Computed values

formula & system & functional & remark & result \\
\hline
unsupported 2-cation-layer HfO$_2$ (101) slab cleaved from the tetragonal P42/nmc phase & indexed on a 3.6 × 3.6 × 5.2 Å cell, with 4 × (O replaced by 2 F) on each face per 45 Å² cell & r2SCAN on r2SCAN+rVV10 geometries & not checked against measurements; the film left that phase as it relaxed, and what it became depends on the search; the phase may yet survive in DFT & excess energy per surface area (mean of both faces, relative to the crystal and free HF and H2O at 0 K) -1.341 J/m²; energy relative to the bulk monoclinic (P21/c) phase and free HF and H2O at 0 K -787.8 meV per cation; energy change from the bare film (per O replaced by 2 F, taking up HF and giving off H2O, negative if favorable) -1.806 eV; magnitude of the difference between its faces' vacuum levels 0.00 eV \\
a free-standing (111) film of 5 cation layers cut from cubic (Fm-3m) ZrO2 & with 4 H2O taken up on each face per 45 Å² cell & r2SCAN+rVV10 & not checked against measurements; the film left that phase as it relaxed, and what it became depends on the search & excess energy per surface area (mean of both faces, relative to the crystal and free H2O at 0 K) -0.575 J/m²; energy relative to the bulk monoclinic (P21/c) phase and free H2O at 0 K -22.1 meV per cation \\
a free-standing (001) film of 2 cation layers cut from tetragonal (P42/nmc) Hf0.5Zr0.5O2 & indexed on a 3.6 × 3.6 × 5.2 Å cell, Hf and Zr in alternate planes, with 2 H2O taken up on each face per 26 Å² cell & r2SCAN on r2SCAN+rVV10 geometries & not checked against measurements; the film left that phase as it relaxed, and what it became depends on the search & excess energy per surface area (mean of both faces, relative to the crystal and free H2O at 0 K) -0.213 J/m²; energy relative to the bulk monoclinic (P21/c) phase and free H2O at 0 K -56.4 meV per cation \\